Computed values

- a 6-atom Rh cluster on bare WC(0001), ending in W, lowest form found, unreacted with the surface: r2SCAN+rVV10 (remark: this method missed its lab check; a larger cell may hold a lower, longer shape) binding energy per atom against isolated adatoms (positive if bound) 0.31 eV, energy to detach one atom as an isolated adatom 0.51 eV, energy per atom relative to the bulk metal -0.39 eV, binding energy per atom against free atoms (positive if bound) 6.18 eV, energy to split into adsorbed clusters of 4 and 2 atoms 0.74 eV, energy to split into adsorbed clusters of 3 and 3 atoms 0.59 eV
- hydroxylated (-111) surface of monoclinic HfO₂ with 2.3 terminal and 2.3 bridging OH groups per nm², N atom (in C8H25N4Sn; bonded to 2 C and Sn, and to Hf of the surface; one of 2 alike) of reacted Sn(NMe2)4 (turned into C8H25N4Sn (with H from the slab, on Hf and O)), coverage 0.76 per nm²: r2SCAN on r2SCAN+rVV10 geometries (remark: other products may be lower) Bader charge of N (ground state) -1.24 e, Bader charge of N (with the core hole, counting its charge) -1.19 e, adsorbate's gain of Bader electrons with the core hole (which overstates the charge transfer) 0.23, range of the initial-state N 1s shifts over the like atoms (highest less lowest) 0.27 eV
- bare Cu(111), isopropoxodimethylaluminium adsorbed on a full inhibitor layer of acetylacetone (enol) (bound by Hacac → C5H7O2* + ½ H2; 2.7 per nm²), less one molecule per cell,, 1.48 nm² cell: transition-state theory on r2SCAN+rVV10 (remark: not checked against measurements; with estimated vibrations) Arrhenius activation energy of molecular desorption (250 °C) 1.84 eV, log10 of the prefactor of molecular desorption in s⁻¹ (250 °C) 18.8, log10 of the rate constant of molecular desorption in s⁻¹ (150 °C) -3.2, log10 of the rate constant of molecular desorption in s⁻¹ (250 °C) 1.1, log10 of the rate constant of molecular desorption in s⁻¹ (350 °C) 3.9
- a-InGaZnO (In:Ga:Zn = 5:1:6), O atom (bonded to 1 In and 3 Zn; 3.11 Å from the defect) at an O vacancy holding one H (charge +1; as H on metal; the missing O was bonded to 2 In and 2 Zn; nearest metals Zn at 2.0 Å, In at 2.3 Å, Zn at 2.4 Å, In at 2.5 Å and Zn at 2.9 Å): HSE06 on r2SCAN geometries (remark: such values missed their lab check; a learned potential made the glass) quadrupole coupling C_Q of ¹⁷O 2.05 MHz
- Zr(NMe2)4 adsorbed on bare CoSi2(111), ending in a Si-Co-Si trilayer, coverage 0.91 per nm², intact: rev-vdW-DF2 shortest bond from adsorbate N to surface Si 1.88 Å
- a-InGaZnO (In:Ga:Zn = 5:1:3), O atom (neighbours Zn at 2.02 Å (which has 5 O), In at 2.15 Å (6 O), In at 2.22 Å (6 O), In at 2.22 Å (6 O); 2.43 Å from the defect) at interstitial H (charge 0; as H on metal; nearest metals Zn at 1.7 Å, In at 2.7 Å, In at 2.9 Å, Zn at 2.9 Å and In at 3.5 Å): r²SCAN (remark: a learned potential made the glass; the structure isn't a minimum in HSE06; this form is never the stable one in HSE06) isotropic ¹⁷O hyperfine coupling -44.1 MHz, principal ¹⁷O hyperfine value (smallest in size) -25.3 MHz, principal ¹⁷O hyperfine value (middle in size) -25.6 MHz, principal ¹⁷O hyperfine value (largest in size) -81.4 MHz
- ZnEt2 adsorbed on hydroxylated hexagonal La2O3(0001), with 10.0 OH per nm², coverage 0.83 per nm², intact: HSE06-D3//r2SCAN+rVV10 (remark: not checked against measurements; one of several forms of this termination; the surface is metastable, as it has a lower form) adsorption energy (negative if bound) -1.36 eV
- CH₃C(CH)CH(ads) on NiAl(110) with Al/Ni termination: rev-vdW-DF2 net Bader charge on the adsorbate -1.62 e, work function change on adsorption (one adsorbate per 0.94 nm²) -0.55 eV, highest harmonic wavenumber of the adsorbate 3016 cm-1
- Pt substituting for one Ru atom at a depth of 3.0 Å in Ru(10-10): BEEF-vdW on rescaled rev-vdW-DF2 geometries (remark: the same calculation in rev-vdW-DF2 missed its lab check on pure metals) substitution energy (Pt taken from solid Pt, Ru returned to solid Ru) 0.17 eV, segregation energy (from the like site 4.6 Å deep, negative if this site is favored) 0.19 eV
- ZB GaN containing 16.7% magnesium and 16.7% hafnium (cation basis), stress-free, one quasi-random Ga32Mg8Hf8N48 cell: r2SCAN+rVV10 effective coordination number of Ga 3.9, mean bond length of Ga 1.957 Å, effective coordination number of Hf 4.0, mean bond length of Hf 2.040 Å, effective coordination number of Mg 4.0, mean bond length of Mg 2.063 Å
- nitrogen substituting for oxygen in amorphous InGaZnO₄ with a low density of 5.53 g/cm³, at an O site originally bonded to Ga at 1.87 Å, In at 2.11 Å, In at 2.24 Å, In at 2.42 Å: HSE06 (relaxed in HSE06) (remark: a learned potential made the glass; not checked against measurements, and a related check on crystals missed; one site in one model; includes a lasting rearrangement of the glass) effective correlation energy U -0.90 eV
- bare (0001) surface of α-Al₂O₃, ordered monolayer of the carboxylic acid C11H5F17O2 (R-COOH → RCOO* + H*, R = 1H,1H,2H,2H-perfluorodecyl, H* on a surface anion), 2.56 molecules per nm², 1 per cell: optB88-vdW on rev-vdW-DF2 geometries (remark: not checked against measurements) reaction energy per molecule (from the uncoated surface and the gas, negative if favourable) -3.58 eV
- amorphous In-Ga-Zn oxide (In:Ga:Zn = 1:3:2), O atom (bonded to 1 In and 2 Ga; 4.00 Å from the defect) at interstitial H (charge -1; as H on metal; nearest metals In at 1.7 Å, Zn at 1.9 Å, Ga at 2.3 Å, Ga at 2.9 Å and In at 3.3 Å): r²SCAN (remark: such values missed their lab check; a learned potential made the glass; usually not the lowest form at this charge) quadrupole coupling C_Q of ¹⁷O 4.85 MHz, field-gradient asymmetry η 0.34
- anti-post-perovskite V₃PN, (100) top surface, current in that plane and perpendicular to [001], single crystal with fully diffuse surfaces: r2SCAN + a Boltzmann size-effect model (remark: not checked against measurements; its bulk resistivity comes from a calculation that missed its lab check; the mean free path is too short for Boltzmann transport to be reliable) square-wire resistivity at 295 K (5 nm wide) 135 μΩ cm, square-wire resistivity at 295 K (10 nm wide) 113 μΩ cm, square-wire resistivity at 295 K (20 nm wide) 103 μΩ cm
- Mo(cyclo[CCHCHCHCH])(CO)₂(NO) on Mo(110): rev-vdW-DF2 (remark: a ligand is bound by another atom than usual; some starts fell apart, so it may be short-lived) net Bader charge on the adsorbate -3.60 e, work function change on adsorption (one adsorbate per 1.75 nm²) -0.24 eV, highest harmonic wavenumber of the adsorbate 3091 cm-1
- a-InGaZnO (In:Ga:Zn = 2:3:1), O atom (bonded to 1 In, 2 Ga and 1 Zn; to 1 In and 2 Ga without the defect; 3.86 Å from the defect) at interstitial H (charge -1; as H on metal; nearest metals Zn at 1.6 Å, Ga at 1.9 Å, Zn at 2.3 Å, Ga at 2.8 Å and Ga at 3.0 Å): HSE06 on r2SCAN geometries (remark: such values missed their lab check; a learned potential made the glass; usually not the lowest form at this charge; the sign means little, as η is near 1) quadrupole coupling C_Q of ¹⁷O 2.41 MHz
- a single O adatom on Ti(0001): RPBE (remark: the same calculation in r2SCAN+rVV10 missed its lab check on barriers) hopping diffusion barrier in the easiest direction 0.642 eV
- CaCu5-type SrPt₅, r2SCAN structure: r2SCAN + Boltzmann transport with a constant mean free path (remark: this method missed its lab check; the mean Hall coefficient's sign depends on the scattering that is assumed; the bands' parts of the mean Hall coefficient nearly cancel, so unequal scattering could change even its sign) ordinary weak-field Hall coefficient at 295 K (negative if electron-like) (field along a) -2.44 ×10⁻¹⁰ m³/C, ordinary weak-field Hall coefficient at 295 K (negative if electron-like) (field along c) -0.086 ×10⁻¹⁰ m³/C, ordinary weak-field Hall coefficient at 295 K (negative if electron-like) (averaged over directions) -1.65 ×10⁻¹⁰ m³/C
- reaction CoCp(CO)* → Co(Cp)* + CO* on Al/Co-terminated CoAl(110): harmonic transition-state theory on r2SCAN+rVV10//rev-vdW-DF2 (remark: the same calculation in rev-vdW-DF2 missed its lab check on barriers; the energy of spin polarization is rev-vdW-DF2's; the slab's lower magnetic state isn't used) log10 of the forward rate constant in s⁻¹ (200 °C) 10.3, log10 of the forward rate constant in s⁻¹ (300 °C) 10.9, log10 of the forward rate constant in s⁻¹ (400 °C) 11.3, log10 of the backward rate constant in s⁻¹ (300 °C, per site at unit coverages) 7.6
- gas-phase dissociation In(NEtMe)3 → In(NEtMe)2 + NEtMe: ωB97M-V//ωB97X-D3(BJ) (remark: not checked against measurements) bond dissociation energy at 0 K 2.37 eV
- amorphous In-Ga-Zn oxide (In:Ga:Zn = 10:1:1), O atom (bonded to 4 In; 2.85 Å from the defect) at interstitial H (charge -1; as H on metal; nearest metals In at 1.9 Å, In at 2.2 Å, In at 2.5 Å, In at 3.4 Å and In at 3.6 Å): r²SCAN (remark: not checked against measurements; a learned potential made the glass; usually not the lowest form at this charge; includes a lasting rearrangement of the glass; without the cell's charged background, about 0.2 eV higher per unit of positive charge; with the core hole its sign may differ) initial-state O 1s binding-energy shift (relative to its element's mean in the defect-free film) 0.21 eV, initial-state O 1s binding-energy shift (relative to the same atom without the defect) 0.29 eV
- e + SnCl₄(THF) → SnCl₄⁻ + THF (dissociative attachment, gas phase), thf: tetrahydrofuran: r2SCAN-D4//ωB97X-D3(BJ) (remark: not checked against measurements) thermochemical threshold energy at 0 K -2.03 eV
- layer of adsorbed N(CH₃)₂ on N-terminated ε-TaN(10-11), 1.12 nm² cell: r2SCAN+rVV10//rev-vdW-DF2 (remark: not checked against measurements; a forced packing, past saturation) mean formation energy per adsorbate (6.3 per nm², against CH4(g), NH3(g) and H2(g)) 1.15 eV, mean formation energy per adsorbate (7.1 per nm², against CH4(g), NH3(g) and H2(g)) 1.63 eV
- SiH2(NHtBu)2 adsorbed on bare α-quartz SiO2(0001), closed by siloxane bridges, coverage 0.70 per nm², intact: ωB97M-V//r2SCAN+rVV10 (remark: not checked against measurements) adsorption energy (negative if bound) -0.65 eV